First-principles data

WMoRu4Rh2 (Amm2, orthorhombic) | GGA-PBEsol | mean density of states in a window of roughly ±0.2 eV centred on E_F 0.627 states/eV per atom | Voigt–Reuss–Hill shear modulus 191.3 GPa | Hill Young's modulus E_H 480.5 GPa | Poisson's ratio from the Hill-averaged bulk and shear moduli 0.256 | isotropic aggregate V_P 6.598 km s⁻¹ | S-wave velocity of the polycrystalline material 3.781 km s⁻¹
Ti2CuAg3 (P-6m2), -0.75% biaxial strain in the (11-20) plane | GGA-PBEsol | mean density of states in a window of roughly ±0.2 eV centred on E_F 0.737 states/eV per atom | ΔE vs. the undeformed cell 1.380 meV atom⁻¹ | mean in-plane stress σ_∥ (positive = tensile) -1.899 GPa
TiTa2B4 (Immm, orthorhombic) | LAK | mean density of states in a window of roughly ±0.2 eV centred on E_F 0.175 states/eV per atom
LaCuPdIn (R3m, rhombohedral), lattice fixed to that of LaPtPdIn | r2SCAN meta-GGA | mean density of states in a window of roughly ±0.2 eV centred on E_F 0.702 states/eV per atom | average v_F 4.469 10⁵ m/s | Drude plasma energy ħω_p averaged over directions 4.803 eV | free-carrier plasma energy in the ab plane 5.504 eV | Drude plasma energy ħω_p along the c axis 2.933 eV | direction-averaged ρλ 12.15 10⁻¹⁶ Ω m²
Pb2HfNbO6 (R3m, rhombohedral) | HSE06 hybrid DFT (remark: doubtful: a missing or small moment may come from starting with too little spin, or none) | mean density of states in a window of roughly ±0.2 eV centred on E_F 0.403 states/eV per atom
TiAgGa (P4/nmm, tetragonal) | HSE06 hybrid DFT | mean density of states in a window of roughly ±0.2 eV centred on E_F 0.507 states/eV per atom
Mg3Cu2Zn (Cmmm) | AM05 | mean density of states in a window of roughly ±0.2 eV centred on E_F 0.287 states/eV per atom
Ta2CuCS2 (P3m1, trigonal) | r2SCAN meta-GGA | mean density of states in a window of roughly ±0.2 eV centred on E_F 0.200 states/eV per atom | Drude plasma energy ħω_p averaged over directions 4.062 eV | free-carrier plasma energy in the ab plane 4.860 eV | Drude plasma energy ħω_p along the c axis 1.499 eV | direction-averaged ρλ 20.85 10⁻¹⁶ Ω m² | ρλ perpendicular to the c-axis 14.71 10⁻¹⁶ Ω m²